Calculated properties

## surface reaction SiHCl₃_ad → SiCl₃_ad + H_ad on Si-terminated NbSi₂(101̄2) in the presence of 5.2 coadsorbed I per nm², lateral cell area: 1.53 nm²
r2SCAN+rVV10//rev-vdW-DF2 results
remark: the same calculation in rev-vdW-DF2 missed its lab check on clean surfaces' barriers; the surface itself rearranges
intrinsic activation energy of the surface step, from the adsorbed reactant: 1.00 eV

## the aqueous cleavage of the Zr-O bond of Zr(OSiH3)2(OH)-OSiH3 (a cluster model of a silicate of Zr) by HF2⁻, 3 further explicit waters, etchant at 1 mol/L, a path on which the metal first binds the new group
r2SCAN-D4/SMD//B3LYP-D4 results
remark: this method missed its lab check; includes the metal's uptake of water; the metal may hold too few waters; forms with a further bridge, which can be much lower, were left out
G(reactant complex) − G(separated reactants) at 25 °C: -42.4 kJ mol⁻¹
G(TS1) − G(separated reactants) for Zr-F formation and Zr-O cleavage at 25 °C: 6.1 kJ mol⁻¹
relative Gibbs energy of intermediate 1 (bond intact, new group other than H2O on the metal center, 25 °C, separated reactants = 0): -75.1 kJ mol⁻¹
Gibbs energy of TS II relative to the separated reactants, Zr–F bond formation and Zr–O bond cleavage, 25 °C: -35.1 kJ mol⁻¹
second-intermediate free energy referenced to the free reactants (bond not yet broken, entering group other than water bonded to the metal, 25 °C): -100.1 kJ mol⁻¹
Gibbs free energy change at 25 °C from the isolated reactants to the third transition state (transfer of hydrogen): -72.0 kJ mol⁻¹

## tetragonal (P42/nmc) Hf₀.₅Zr₀.₅O₂ co-doped with 6.25 at.% Y and 6.25 at.% P (cation basis), unstressed, disorder represented by a single Hf₁₄Zr₁₄Y₂P₂O₆₄ quasirandom cell
r2SCAN+rVV10 results
remark: the tetragonal cell is distorted, and is tetragonal only on average
ρ: 7.777 g/cc
effective polar-mode frequency: 220 1/cm

## As dangling bond (backed by two Ga and one In) with added OH near the interface of Al2O3 on In0.5Ga0.5As(110), 1.0 Å into the In₀.₅Ga₀.₅As from interface 2, lower (110) face of In₀.₅Ga₀.₅As against Al₂O₃
HSE06 results
remark: one site in one model; the passivant also bonds to other atoms
net spin polarization N↑ − N↓ in charge state -1: 1 Bohr magnetons
largest Hirshfeld-projected spin on any one atom, an Ga atom, charge state -1: 0.39 Bohr magnetons

## AlP (space group F4̄3m), interstitial zinc at the 30° Shockley partial with an aluminum core, Burgers vector 1/6⟨112⟩, line along ⟨110⟩, glide plane (111), core structure: glide set, with its core atoms paired along the line, one defect per 15.5 Å of line
r2SCAN results
remark: this method missed its lab check in Si
defect–dislocation binding energy for q = 0, positive for attraction: 1.16 eV

## w-AlN, substitutional B on the Al site paired with substitutional Mg on the Al site, charge +1, spin 1, about Cs symmetry, nucleus: Al with 4 N at 1.87 to 1.92 Å, 1.92 Å from the atom with the most spin
HSE06 results
²⁷Al nuclear quadrupole coupling constant (NQCC): 5.57 MHz
electric field gradient asymmetry parameter: 0.06
local spin population from Voronoi analysis: 0.002 electrons
s-projected spin magnetization within the atom's PAW sphere: -0.003 electrons
net p-electron spin within the atom's projector augmented-wave sphere: -0.005 electrons
d-orbital spin population in the atom's PAW sphere: 0.004 electrons

## α-cristobalite SiO₂(101) surface with 4.9 single silanol groups/nm², reaction O-SiH2(NHtBu)* + O → O-SiH(NHtBu)* + OH (hydrogen abstraction by a radical; following O-H* + SiH2(NHtBu)2 → O-SiH2(NHtBu)* + tBuNH2; the grafted Si is bonded to one O of the surface), lateral cell size 1.63 nm²
RPBE//r2SCAN+rVV10 results
remark: not checked against measurements; no saddle was found
maximum rise in energy from any state to a later one on the full reaction and desorption profile: 0.09 eV

## gas-phase dissociation AlMe2(NC4H8)⁺ → AlMe2⁺ + NC4H8, ligand: pyrrolidino
ωB97M-V//ωB97X-D3(BJ) results
remark: not checked against measurements
dissociation energy D_0: 2.68 eV

## bare Ni(111), ordered monolayer of the thiol C8H18S (R-SH → RS* + ½ H2, R = octyl), 5.5 molecules per nm², 2 per cell
rev-vdW-DF2 results
remark: this kind of calculation missed its lab check
monolayer height, measured from the uncoated surface's highest atom to the molecules' highest atom with H omitted: 11.4 Å

## monoclinic HfO2 (space group P21/c), W on Hf's site next to Zr on Hf's site, charge +1, spin 1/2, about C1 symmetry
HSE06 results
N↑ − N↓ summed over all Hf atoms: 0.03 electrons
N↑ − N↓ summed over all O atoms: 0.20 electrons
N↑ − N↓ summed over all W atoms: 0.76 electrons
N↑ − N↓ summed over all Zr atoms: 0.00 electrons

## initially bare Ta(110), after adsorbing 9.8 O per nm², reaction H2O(g) → O(surface) + H2(g), 0.92 nm² cell
rev-vdW-DF2//r2SCAN+rVV10 results
remark: r2SCAN+rVV10 missed its lab check
average ΔE of reaction over the coverage range from zero to the present coverage: -2.46 eV

## thermal Ir ALD on Ir(211) (Ir(COD)Cp/purge/O₃/purge/H₂/purge), doses: 10 Pa for 2 s then 100 Pa for 10 s then 100 Pa for 10 s, with 5 s purges, cod: 1,5-cyclooctadiene
a mean-field microkinetic model on r2SCAN+rVV10//rev-vdW-DF2 (worse than guessing on published processes) results
remark: this model missed its lab check; every site acts as a step edge in the model; the precursor already loosens a ligand as it lands; the model has no sink for the precursor's carbon, so any that stays limits growth
lower limit of the ALD temperature window (scanned from 50 to 400 °C): 250 °C